Calculated properties

| crystal | case | theory | remark | most negative segregation energy among the sites, from the most stable site in bulk Ru (negative = attractive) [eV] |
|---|---|---|---|---|
| S-doped Σ7 (0001) twist grain boundary of hcp Ru | with 0.75 solute atoms per square nanometre | r2SCAN meta-GGA | this method missed its lab check | -1.49 |